{"formula": "orthorhombic V12Al3Ge", "sg": "No. 47", "case": "Vac_V^× (site 3 of 5), 32-atom host supercell, chemical potentials taken from the elemental phases", "xc": "rMS-RPBEl", "remark": "doubtful: it includes the strain energy of another functional's geometry", "formation enthalpy [eV]": 2.50}
{"formula": "monoclinic In2SSeTe", "sg": "No. 8", "case": "two-dimensional structure, 1L nanosheet", "xc": "DFT-LDA", "mean density of states in a window of roughly ±0.2 eV centred on E_F [states/eV per atom]": 0.160}
{"formula": "monoclinic In6N5As", "sg": "No. 8", "case": "V_In^× (site 1 of 4), 36-atom supercell", "xc": "r²SCAN", "average nearest-neighbor outward relaxation at the defect site [Å]": -0.299, "displacement d_max of the most displaced host atom [Å]": 2.208}
{"formula": "BaAlSiF", "sg": "P4/nmm", "xc": "HSE12+SOC", "remark": "doubtful: the k-mesh, or the interpolation on it, may be too coarse", "calculated direct band gap [eV]": 0.226}
{"formula": "WPdNi4", "sg": "F-43m", "case": "neutral Ni-on-Pd antisite, 24-atom cell", "xc": "HSE", "mean density of states in a window of roughly ±0.4 eV centred on E_F [states/eV per atom]": 0.562}
{"formula": "monoclinic In6Ga2Te5SeS2", "sg": "No. 8", "xc": "MACE-MPA-0+D3(BJ) (machine-learned potential)", "volume per atom [Å^3/atom]": 31.1}
{"formula": "SnSi5C6", "sg": "P-4m2", "case": "neutral H interstitial, 48-atom cell", "xc": "MS0", "calculated largest spacing between adjacent energy levels near the Fermi level [eV]": 1.135, "calculated E_LUMO − E_HOMO [eV]": 0.000}
{"formula": "monoclinic YIn2SnSe4", "sg": "No. 10", "case": "Sb_Sn, sublattice concentration 1/4", "xc": "r²SCAN", "length of lattice vector a [Å]": 7.408, "unit-cell parameter b [Å]": 4.159, "unit-cell edge length c [Å]": 7.591, "mean dopant–neighbour distance over the 6 closest atoms [Å]": 2.953, "ΔV_atom/V_atom [%]": 1.152}
{"formula": "trigonal VHfNbC3(11-20) surface", "sg": "No. 156", "case": "9.4 Å thick", "xc": "HSE", "calculated band gap E_g [eV]": 0.00}
{"formula": "orthorhombic TiCuAl", "sg": "No. 38", "case": "Cu_Ti^× (next to 5 Al, 7 Cu and 4 Ti), 36-atom host supercell, chemical potentials taken from the elemental phases", "xc": "GGA-PBEsol", "formation enthalpy [eV]": 0.77}
{"formula": "orthorhombic AgCu4AuSn2", "sg": "No. 38", "case": "Mg_Ag, sublattice concentration 1/4", "xc": "HSE", "remark": "doubtful: it includes the strain energy of another functional's geometry", "ΔE_sub [eV]": -0.34}
{"formula": "MgB2S4", "sg": "I4/m", "case": "(101) surface, 12.3 Å film", "xc": "GGA-PBEsol", "calculated band gap E_g [eV]": 2.33}
{"formula": "rhombohedral FeRu2B3", "sg": "No. 155", "xc": "r²SCAN", "volume per atom [Å^3/atom]": 9.4}
{"formula": "rhombohedral V4Mo3(0001) surface", "sg": "No. 166", "case": "18.6 Å thick", "xc": "r²SCAN", "mean density of states in a window of roughly ±0.2 eV centred on E_F [states/eV per atom]": 0.895}
{"formula": "hexagonal HfSi2(11-20) surface", "sg": "No. 180", "case": "10.6 Å thick", "xc": "r²SCAN", "mean density of states in a window of roughly ±0.2 eV centred on E_F [states/eV per atom]": 0.470}
{"formula": "tetragonal TbRh2Ge2(100) surface", "sg": "No. 139", "case": "8.2 Å thick", "xc": "LDA+U", "net spin moment [Bohr magnetons per atom]": 1.23}